Computed values

Crystal  Space group  Method  Result
Sc6MgRu5  Immm  r²SCAN  magnetization M 0.00 μB per atom
AgCu2PTe4 (211) surface  I-42m  r2SCAN+rVV10  surface formation energy 0.49 J/m²